First-principles data

According to DFT-HSE06, a complex of Al on a lattice site and S on a lattice site in Si (lowest-energy configuration for each charge state) has a change in charged-state formation energy at E_F = VBM, q = +1, hydrostatic ΔV/V = -1.5% of 32 meV, a change in charged-state formation energy at E_F = VBM, q = +1, hydrostatic ΔV/V = +1.5% of -34 meV, a formation energy relative to the unstrained crystal at -2% biaxial strain in the (001) plane, most stable orientation, defect charge +1, Fermi energy at the valence band edge of 134 meV, a formation energy relative to the unstrained crystal at +2% biaxial strain in the (001) plane, most stable orientation, defect charge +1, Fermi energy at the valence band edge of 97 meV, a change in defect formation energy at -1% strain under uniaxial stress along [110] for charge state +1, most favorable orientation, Fermi level at the VBM of 82 meV and a change in defect formation energy at +1% strain under uniaxial stress along [110] for charge state +1, most favorable orientation, Fermi level at the VBM of 22 meV.

According to DFT-HSE06, a complex of Mg replacing Si and K at an interstitial site in low quartz (SiO2) (lowest-energy configuration for each charge state) (remark: depends on the cell's size; not checked against measurements) has a change in charged-state formation energy at E_F = VBM, q = -1, hydrostatic ΔV/V = -1.5% of 172 meV, a change in charged-state formation energy at E_F = VBM, q = -1, hydrostatic ΔV/V = +1.5% of -157 meV, a change in defect formation energy at -2% biaxial strain in the (001) plane for charge state -1, with the Fermi level at the VBM of 508 meV, a change in defect formation energy at +2% biaxial strain in the (001) plane for charge state -1, with the Fermi level at the VBM of -416 meV, a change in defect formation energy at -1% strain under uniaxial stress along [100] for charge state -1, most favorable orientation, Fermi level at the VBM of 44 meV and a change in defect formation energy at +1% strain under uniaxial stress along [100] for charge state -1, most favorable orientation, Fermi level at the VBM of -167 meV.

According to DFT-HSE06, a complex of Al replacing Si and antisite Si on the C sublattice in 4H-SiC (lowest-energy configuration for each charge state) (remark: not checked against measurements) has a ΔE_f (q = 0) at a hydrostatic volume change ΔV/V_0 = -1.5% of 373 meV, a ΔE_f (q = 0) at a hydrostatic volume change ΔV/V_0 = +1.5% of -366 meV, an E_form(ε_biax = -2%) − E_form(ε_biax = 0), (001) plane, q = 0 of 1175 meV, an E_form(ε_biax = +2%) − E_form(ε_biax = 0), (001) plane, q = 0 of -1112 meV, a formation energy relative to the unstrained crystal at -1% strain under [100] uniaxial stress, defect charge 0 of 226 meV and a formation energy relative to the unstrained crystal at +1% strain under [100] uniaxial stress, defect charge 0 of -226 meV.

At the DFT-HSE06 level, In on Hf's site next to Nb on Hf's site in monoclinic HfO2 (P21/c) (in its lowest form at each charge) (remark: the supercell may bias an open shell's anisotropy; not checked against measurements) shows a change in charged-state formation energy at E_F = VBM, q = -1, hydrostatic ΔV/V = -1.5% of 50 meV, a change in charged-state formation energy at E_F = VBM, q = -1, hydrostatic ΔV/V = +1.5% of -34 meV, a change in defect formation energy at -2% biaxial strain in the (001) plane for charge state -1, with the Fermi level at the VBM of 79 meV, a change in defect formation energy at +2% biaxial strain in the (001) plane for charge state -1, with the Fermi level at the VBM of -71 meV, a formation energy relative to the unstrained crystal at -1% strain under [100] uniaxial stress, charge -1, Fermi energy at the valence band edge of 43 meV and a formation energy relative to the unstrained crystal at +1% strain under [100] uniaxial stress, charge -1, Fermi energy at the valence band edge of -43 meV.